Calculated properties

bcc Cr(100) on a trigonal Co<sub>2</sub>AlSi<sub>2</sub>(01-11) substrate / r2SCAN+rVV10 / work of separation per unit area 3.14 J/m² / shortest interatomic distance across the interface 2.31 Å / contact potential difference -0.87 eV
orthorhombic PtGe<sub>2</sub>(010) on a TiSi<sub>2</sub>(111) [Fddd] substrate / r2SCAN+rVV10 / work of separation per unit area 1.94 J/m² / shortest interatomic distance across the interface 2.34 Å / contact potential difference 0.20 eV
Cu3Au-type VIr<sub>3</sub>(110) on a triclinic In<sub>4</sub>Sn<sub>3</sub>O<sub>12</sub>(100) substrate / r2SCAN+rVV10 (remark: this method failed a lab check: work of separation) / work of separation per unit area 2.46 J/m²
MgCu2-type NdPt<sub>2</sub>(100) on a simple cubic Po(100) substrate / r2SCAN+rVV10 / work of separation per unit area 2.24 J/m² / shortest interatomic distance across the interface 2.67 Å / contact potential difference -2.21 eV
rhombohedral Ni<sub>3</sub>S<sub>2</sub>(21-31) on a tetragonal InBi(102) substrate / r2SCAN+rVV10 / work of separation per unit area 0.65 J/m² / shortest interatomic distance across the interface 2.55 Å / contact potential difference 1.10 eV
Ir(111) on a W<sub>2</sub>C(111) substrate / r2SCAN+rVV10 (remark: this method failed its lab check) / interface separation energy 4.31 J/m² / work of adhesion W<sub>ad</sub> (at most 2γ_metal) 4.31 J/m² / θ<sub>c</sub> 61 °
Pm-3m RuAl(110) on I-42d CdSnP2(110) / r2SCAN+rVV10 (remark: this method failed a lab check: work of separation) / work of separation per unit area 2.63 J/m²
anosovite-type Ta<sub>3</sub>N<sub>5</sub>(110) on a corundum-type Cr<sub>2</sub>O<sub>3</sub>(01-12) substrate / r2SCAN+rVV10 / work of separation per unit area 1.86 J/m² / shortest interatomic distance across the interface 1.95 Å / interface dipole 0.36 eV
I-42d CdSnP2(110) on P-4m2 AlInP2(100) [zincblende (110)] / r2SCAN+rVV10 / work of separation per unit interface area 1.91 J/m² / shortest interatomic distance across the interface 2.33 Å / interface dipole -0.13 eV
TiN(001) on Si-ended Ti3SiC2(0001) (312 MAX structure) / r2SCAN+rVV10 / interface separation energy 1.89 J/m² / work of adhesion W<sub>ad</sub> (at most 2γ_metal) 1.89 J/m² / θ<sub>c</sub> 86 ° / interfacial distance 2.59 Å
cubic LaH<sub>2</sub>(111) on an orthorhombic AlGaN<sub>2</sub>(010) [wurtzite (10-10)] substrate / r2SCAN+rVV10 (remark: this method failed a lab check: work of separation) / work of separation per unit area 1.81 J/m²
Pm-3m LaSn3(100) on Cmcm VB(010) / r2SCAN+rVV10 / work of separation per unit area 3.56 J/m² / shortest interatomic distance across the interface 2.64 Å / contact potential difference 0.56 eV
F-43m SiC(110) on I-43d Bi4Si3O12(110) / r2SCAN+rVV10 / work of separation per unit area 1.95 J/m² / shortest interatomic distance across the interface 1.65 Å / interface dipole 0.95 eV
cubic La<sub>2</sub>O<sub>3</sub>(110) on a cubic BaS(100) substrate / r2SCAN+rVV10 / work of separation per unit area 0.63 J/m² / shortest interatomic distance across the interface 2.64 Å / interface dipole -0.75 eV
tetragonal TiAl(110) on a tetragonal Bi<sub>2</sub>O<sub>2</sub>Se(103) substrate / r2SCAN+rVV10 (remark: this method failed a lab check: work of separation) / work of separation per unit area 2.20 J/m²
B2 TmTl(100) on a tetragonal Cu<sub>2</sub>ZnGeSe<sub>4</sub>(001) substrate / r2SCAN+rVV10 (remark: this method failed a lab check: work of separation) / work of separation per unit area 2.98 J/m²